Formula & System & Functional & Remark & Result \\
\hline
amorphous In-Ga-Zn oxide (In:Ga:Zn = 1:2:1) & Zn atom (bonded to 4 O; 2.35 Å from the defect) at interstitial H (charge -1; as a hydroxyl; nearest metals Ga at 2.3 Å, Zn at 2.3 Å, In at 2.6 Å, Ga at 2.8 Å and Ga at 3.0 Å) & LAK on r2SCAN geometries & such values missed their lab check; a learned potential made the glass; it may ionize in a larger cell; metals trap two of the electrons, and in HSE06 such forms are almost never as stable as charge +1 & ⁶⁷Zn quadrupolar coupling constant C_Q -18.4 MHz \\
a-In–Ga–Zn–O with cation ratio In:Ga:Zn = 2:3:1 & In atom (neighbours O at 2.12, 2.20, 2.22, 2.25, 2.28 and 2.33 Å; nearest metal Zn at 3.15 Å; 4.9 Å from the defect) at an O vacancy (charge +1; the missing O was bonded to 2 In and 2 Ga; nearest metals In at 2.0 Å, In at 2.4 Å, Ga at 2.4 Å, Ga at 2.7 Å and Zn at 3.1 Å) & HSE06 on r2SCAN geometries & not checked against measurements; a learned potential made the glass; it may ionize in a larger cell; this method's Ga and In couplings were 30 to 70% too small in two measured radicals; the isotropic part lacks core polarization; this form is never the stable one in HSE06 & ¹¹⁵In hyperfine tensor average (A_xx + A_yy + A_zz)/3 131 MHz; principal hyperfine parameter A_ii of ¹¹⁵In (smallest in magnitude) 129 MHz; intermediate-magnitude principal value of the ¹¹⁵In hyperfine tensor 129 MHz; principal value of A(¹¹⁵In) with the largest magnitude 133 MHz \\
a-In–Ga–Zn–O with cation ratio In:Ga:Zn = 1:1:2 & In atom (bonded to 6 O at 2.09 to 2.31 Å), pristine, quenched model 3 & HSE06 on r2SCAN geometries & such values missed their lab check, which had only other elements; a learned potential made the glass & ¹¹⁵In C_Q -214 MHz \\
gas-phase dissociation YH(NHMe)2 → Y(NHMe)2 + H & - & CCSD(T)//ωB97X-D3(BJ) & not checked against measurements & BDE at 0 K 3.01 eV \\
BH adlayer on the Rh(211) surface & periodic surface cell of 1.07 square nanometres & RPBE//rev-vdW-DF2 & lies above a mixture of thinner and denser layers in rev-vdW-DF2 & adsorbate formation energy averaged over the layer, 15.0 nm⁻², with chemical potentials set by BH3(g) and H2(g) -1.50 eV \\
OH-terminated amorphous Al2O3 (7.2 OH nm⁻²) & reaction OH* + PhPO3H2 → C6H6O3P* + H2O (PhPO3H2 = phenylphosphonic acid), at a gas pressure of 10 Pa, in a 1.11 nm² simulation cell & transition-state theory on ωB97M-V//r2SCAN+rVV10 & r2SCAN+rVV10 missed its lab check on sticking probabilities; includes a surface proton's move; one patch of a glass that a learned potential made; the slab has a lower form; with estimated vibrations & log10 of the net turnover frequency in s⁻¹ at 150 °C, neglecting competing reactions 4.3; log10 of the net turnover frequency in s⁻¹ at 250 °C, neglecting competing reactions 4.3; log10 of the net turnover frequency in s⁻¹ at 350 °C, neglecting competing reactions 4.2; log10 of the net turnover frequency in s⁻¹ at 450 °C, neglecting competing reactions 4.2 \\
an isolated pair of neutral Rb and W atoms & lowest electronic state found, classical scattering by the repulsive part of the potential, Rb striking W at rest, by laboratory energy & scalar-relativistic r2SCAN & not checked against measurements & S_n(E = 146 eV) 324 eV Å²; S_n(E = 439 eV) 619 eV Å²; S_n(E = 1465 eV) 1160 eV Å²; S_n(E = 4395 eV) 1920 eV Å² \\
gaseous Rh(acac)(C4H6) & name: (acetylacetonato)(butadiene)rhodium & PBE0-D3(BJ)//ωB97X-D3(BJ) & not checked against measurements & vertical ionization potential 7.32 eV; adiabatic ionisation energy 7.10 eV; AEA 0.25 eV; vertical electron detachment energy of the anion 1.06 eV \\
Hf0.5Zr0.5O2:Mg (3.12 cat%) in the monoclinic P21/c phase with compensating V_O on 1.56% of sites & Zr16Hf15MgO63 SQS supercell, one configuration, matched to the polar phase's (001) plane at +2% biaxial strain, own lowest-energy orientation & r2SCAN & not checked against measurements & energy referenced to the polar Pca21 film -85.1 meV per formula unit \\
alpha-cristobalite SiO2 (101) surface carrying 4.9 × 10¹⁴ single silanols/cm² & band of the umbrella of CH3 bonded to O (mixed with the antisymmetric deformation of CH3 bonded to C; one mode per cell) at the reacting site after the step O-H* + Hf(MeCp)2Me(OMe) → O-Hf(MeCp)2(OMe)* + CH4, slab model with a cell area of 1.6 nm² & rev-vdW-DF2 & such values missed their lab check in r2SCAN+rVV10; the product may have lower forms & harmonic frequency 1426 cm^-1 \\
an interstitial O2 molecule in amorphous InGaZnO4 of low density (5.53 g/cm³) & at a site beside a void where it rests at charge 0 as a triplet O2 molecule, with O bonded to no metal, and O bonded to no metal, Fermi level at the conduction band minimum, against O2 gas & HISS & a learned potential made the glass; not checked against measurements, and a related check on crystals missed; without dispersion; one site in one model; includes a lasting rearrangement of the glass & E_f (q = -1) -0.38 eV; E_f (q = -2) -0.73 eV \\
ligand dissociation (Al(CH3CH(CH2)CH3)3Cl* → Al(CH3CH(CH2)CH3)2Cl* + CH3CH(CH2)CH3*) on the Al/Sc termination of Al3Sc(111) & - & harmonic transition-state theory on RPBE//rev-vdW-DF2 & - & log10 of the rate constant of the forward reaction in s⁻¹ at 200 °C 4.3; log10 of the rate constant of the forward reaction in s⁻¹ at 300 °C 5.8; log10 of the rate constant of the forward reaction in s⁻¹ at 400 °C 6.9; log10 of the reverse rate coefficient in s⁻¹ per surface site at 300 °C, for unit coverages of the reacting species 1.1 \\